Simulation summary

compound	symmetry	system	theory	quadrupole coupling eQVzz/h of ⁴³Ca [MHz]	net spin on the atom (in its Voronoi cell) [electrons]
monoclinic HfO2	P21/c	Ca on Hf's site next to Ta on Hf's site, charge -2, spin 1/2, about C1 symmetry, nucleus: Ca with 7 O at 2.21 to 2.42 Å, part of the defect, 3.28 Å from the atom with the most spin	DD-PBE0 on HSE06 geometries	-1.54	0.001
wurtzite GaN	P63mc	Ca on Ga's site next to Fe on Ga's site, charge 0, spin 2, about Cs symmetry, nucleus: Ca with 4 N at 2.21 to 2.28 Å, part of the defect, 3.15 Å from the atom with the most spin	PBEsol on HSE06 geometries	-1.55	0.006
beta-gallium oxide	C2/m, monoclinic	Ca at the Ga position (CaGa), charge 0, spin 1/2, on the Ga site with 6 O at a mean 2.00 Å, about C1 symmetry, nucleus: Ca with 6 O at 2.14 to 2.32 Å, part of the defect, 2.32 Å from the atom with the most spin	r²SCAN on HSE06 geometries	-3.71	-0.003
alpha-alumina	-	La at the Al position adjacent to Ca at the Al position (LaAl–CaAl), charge 0, spin 1/2, about C1 symmetry, nucleus: Ca with 6 O at 2.03 to 2.47 Å, part of the defect, 2.47 Å from the atom with the most spin	PBEsol on HSE06 geometries	-5.96	-0.002